optB88-vdW//rev-vdW-DF2 run on SiI3N(C(CH3)(NCH(CH3)2))(CH(CH3)2) adsorbed on the mixed Co/Si termination of CoSi2(110) (remark: the same calculation in rev-vdW-DF2 missed its lab check on binding energies; a lower, chelated state may have been missed) finished: ΔG_ads (harmonic approximation, 200 °C, 10 Pa) = 0.40 eV, ΔG_ads (harmonic approximation, 300 °C, 10 Pa) = 0.71 eV, ΔG_ads (harmonic approximation, 400 °C, 10 Pa) = 1.01 eV
harmonic transition-state theory on r2SCAN+rVV10//rev-vdW-DF2 run on MoO2(NH)* → MoO(OH)N* on the Mo/N-terminated β-Mo2N(001) surface (remark: the same calculation in rev-vdW-DF2 missed its lab check on barriers) finished: lg(k_fwd/s⁻¹) at 200 °C = -5.5, lg(k_fwd/s⁻¹) at 300 °C = -2.3, lg(k_fwd/s⁻¹) at 400 °C = -0.1, base-10 logarithm of the reverse reaction rate constant in s⁻¹ at 300 °C = 0.6
DD-RSH-CAM run on wurtzite cadmium(II) selenide [P6_3mc, #186], interstitial C atom (C(i)) (remark: a lower state may be missing; spin-orbit coupling matters here, and is left out; a charge may not be stable; this method missed its lab check) finished: (+3/+4) thermodynamic transition level above the valence band edge = 0.09 eV, (+3/+4) thermodynamic transition level below the conduction band edge = 2.02 eV
scalar-relativistic CCSD(T) run on isolated system of one neutral carbon atom and one neutral arsenic atom, lowest electronic state found, head-on collision, by centre-of-mass energy (remark: not checked against measurements) finished: r_min(E = 1 eV) = 1.314 angstrom, r_min(E = 3 eV) = 1.269 angstrom, r_min(E = 10 eV) = 1.165 angstrom, r_min(E = 30 eV) = 1.006 angstrom, r_min(E = 100 eV) = 0.770 angstrom, r_min(E = 300 eV) = 0.556 angstrom
RPBE on r2SCAN+rVV10 geometries run on isolated Sb atom on a suspended pristine 1H-MoTe2 monolayer (remark: the same calculation in r2SCAN+rVV10 missed its lab check) finished: Eb at the lowest-energy site, relative to the free atom (positive = bound) = -0.02 eV, ETS − E_free atom for penetration through the sheet = 3.07 eV
rev-vdW-DF2 run on CHNC on Ni-terminated δ-Ni2Si(100), indexed with b < a < c finished: shortest C-Ni distance (adsorbate C, surface Ni) = 1.89 angstrom, longest carbon-nitrogen bond length in the adsorbate = 1.34 angstrom, d(C–H) in the adsorbate = 1.10 angstrom
r²SCAN run on N-doped antipolar Pbca HfO2 (3.12% of anion sites) with charge-compensating vacancies on 1.56% of the O sites, stress-free, Hf32O61N2 cell (remark: not checked against measurements) finished: relative energy with respect to the ferroelectric Pca2_1 phase = -13.0 meV per formula unit
r2SCAN ΔSCF on r2SCAN+rVV10 geometries run on amorphous InGaZnO4 surface with OH at an areal density of 6.9 nm⁻², O atom (bonded to 2 O) of intact adsorbed O3, coverage 0.86 per nm² (remark: its lab check passed, but had no case like this; one small patch, and a learned potential made the glass; the surface is metastable, as it has a lower form; a bond of the surface opens; less sure, as electrons probably drifted into a level that the hole pulls down) finished: O 1s binding energy (referenced to the vacuum level of the adsorbate-free surface, calibrated to one measured line) = 539.67 eV, ΔEB(O 1s) relative to the substrate line = 5.12 eV, final-state (screening) contribution to the O 1s binding energy shift from the substrate line = 0.98 eV
ωB97X-D3(BJ) run on gaseous MoBr2(CO)3, name: dibromotricarbonylmolybdenum (remark: a ground state's spin is unsure) finished: ∠(Br–Mo–C)_max = 152 degrees, smallest C–Mo–C valence angle = 77 degrees, maximum bond angle θ(C-Mo-C) = 101 degrees
r2SCAN ΔSCF on r2SCAN+rVV10 geometries run on bare RuAl(110), C atom (in C2H5O; bonded to 2 H, O and C) of reacted Si(OEt)4 (split into C6H15O3Si (on Al and Ru) and C2H5O (on Al and Ru)), coverage 1.00 per nm² (remark: not checked against measurements; other products may be lower) finished: core-level C 1s binding-energy shift (relative to C bonded to 2 H, O and C in gaseous Si(OEt)4, after adding the adsorbate-free surface's work function) = -1.29 eV, initial-state part of the C 1s shift (relative to C bonded to 2 H, O and C in gaseous Si(OEt)4, after adding the adsorbate-free surface's work function) = 1.41 eV, final-state (screening) part of the C 1s shift (relative to C bonded to 2 H, O and C in gaseous Si(OEt)4, after adding the adsorbate-free surface's work function) = -2.70 eV
LC-ωPBE-D3(BJ)/SMD//B3LYP-D4 run on the aqueous oxidation of the Si-Ge bond of Si(GeH3)2F-GeH3 (a cluster model of SiGe) by HO2⁻, 3 further explicit waters, etchant at 1 mol/L, multistep oxidation (remark: this method missed its lab check) finished: free energy of the pre-reaction complex with respect to the isolated reactants at 25 °C = 19.2 kJ/mol, Gibbs free energy of the intermediate (adduct) relative to the separated reactants at 25 °C = -23.0 kJ/mol, free energy of the second transition state (formation of the Ge-O bond, cleavage of the Si-Ge and O-O bonds and hydrogen transfer) with respect to the isolated reactants at 25 °C = 23.5 kJ/mol, G(product complex) − G(separated reactants) at 25 °C = -447.5 kJ/mol
r2SCAN on PBEsol geometries run on cobalt monosilicide [P2_13, #198], random distribution of interstitial hydrogen, 3.1 per 100 lattice sites finished: electronic density of states at the Fermi energy, N(EF) = 0.15 states/(eV atom)
r2SCAN+rVV10 run on a free-standing (001) film of 6 cation layers cut from polar orthorhombic (Pca21) Hf0.5Zr0.5O2, polar axis c, Hf and Zr in alternate planes, with 1 × (O²⁻ added on the positive face and O²⁻ taken off on the negative face) per 26 Å² cell, faces named by its polarization as cut (remark: not checked against measurements; the film left that phase as it relaxed, and what it became depends on the search) finished: mean bond length in cation plane 1 from the P+ surface = 2.062 angstrom, mean bond length in cation plane 2 from the P+ surface = 2.122 angstrom, mean bond length in cation plane 3 from the P+ surface = 2.128 angstrom, mean bond length in cation plane 4 from the P+ surface = 2.128 angstrom, mean bond length in cation plane 5 from the P+ surface = 2.122 angstrom, mean bond length in cation plane 6 from the P+ surface = 2.062 angstrom
r²SCAN run on strontium titanium oxide [Pm-3m, #221], cubic perovskite structure, in tension along [110], other stresses relaxed (remark: in r2SCAN the structure is unstable, or nearly so, even before it's strained; run without spin, though a magnetic state lies lower at the highest stress) finished: stored elastic energy at 45% elongation = 1268.8 meV/atom, stored elastic energy at 47.5% elongation = 1367.6 meV/atom, stored elastic energy at 50% elongation = 1464.8 meV/atom
TASK on r2SCAN geometries run on Y-doped InGaZnO4 (R3m, 25% of Zn sites substituted, 3.1×10²¹ cm⁻³), crystal with Ga and Zn in separate layers, periodic array of neutral dopants, at the undoped r2SCAN lattice, no spin-orbit coupling (remark: not checked against measurements) finished: EF − EC = 1.871 eV
r²SCAN run on alpha-quartz GeO2 [P3121], Zr on Ge's site finished: no. of unpaired e⁻ (charge +2) = 0.0, no. of unpaired e⁻ (charge +1) = 1, no. of unpaired e⁻ (charge 0) = 0.0
HSE06 ΔSCF on r2SCAN+rVV10 geometries run on α-cristobalite SiO2(101) with 4.9 single silanols per nm², O atom (in a molecule with no bond to the surface; bonded to 2 H; accepting 2 H bonds from O, donating an H bond to O) of intact adsorbed H2O, coverage 0.61 per nm² (remark: not checked against measurements) finished: XPS chemical shift of O 1s vs. O bonded to 2 H in H2O(g) = -0.11 eV
ωB97X-D3(BJ) run on gaseous Ru(dmpd)⁻, triplet, anion of: (2,4-dimethylpentadienyl)ruthenium finished: zero-point vibrational energy = 4.292 eV
r2SCAN + transition-state theory with r2SCAN vibrations run on nickel monosilicide [Pnma, #62], Si_Ni-V_Ni pair (remark: this method missed its lab check on diffusion in compounds; a lower path may exist) finished: log10 Dd ∥ b (defect diffusivity in cm²/s, T = 300 °C) = -19.7
CCSD(T)//ωB97X-D3(BJ) run on the gas-phase dissociative electron attachment e⁻ + SnFCl2 → SnCl2 + F⁻ (remark: not checked against measurements) finished: thermodynamic threshold energy at 0 K = -0.48 eV
LC-ωPBE-D3(BJ)/SMD//B3LYP-D4 run on Si–N bond cleavage by F⁻ in the silicon nitride cluster model Si(NH2)2(OH)-NHSiH3 in aqueous solution, 3 further explicit waters, etchant at 1 mol/L, associative path (remark: this method missed its lab check; ωB97M-V's Si-N barriers are far below those from measured etch rates) finished: overall free-energy barrier ΔG‡ (25 °C, largest climb from the reactants or any earlier minimum) = 76.1 kJ/mol, log10 of the Eyring rate constant per bond (s⁻¹) at 25 °C and 1 M etchant = -0.5
r2SCAN+rVV10 run on La2Si2O7 (amorphous), reaction Si-O + H2O → Si-OH + H-O of one molecule with one Si-O bond, at one 1.64 Å bond picked as typical, with the attacked Si bonded to 4 O, and the leaving O to 1 Si and 2 La at angles of 95° and 118° to the bond (remark: this method missed its lab check on reaction energies; a learned potential made the glass; other bonds change too; the search is unsure in glasses with a metal) finished: overall reaction energy from the free gas molecule and guest-free glass to the product (negative if downhill) = 0.01 eV
PW6B95-D3(BJ)//ωB97X-D3(BJ) run on the gas-phase protolysis RhCl3 + N2H4 → Rh(NH2NH)Cl2 + HCl (remark: the same calculation in ωB97M-V missed its lab check on activation energies; the saddle lies below the separated products; a ground state's spin is unsure) finished: enthalpy barrier at 298 K with respect to the free reactants on the singlet potential energy surface = -141.3 kJ/mol
HSE06 on r2SCAN geometries run on InAs [F-43m], Sc on In's site at the coherent twin boundary on (111), a rotation twin, charge 0 (remark: not checked against measurements) finished: segregation energy at the site closest to the fault plane (negative = bound) = -0.037 eV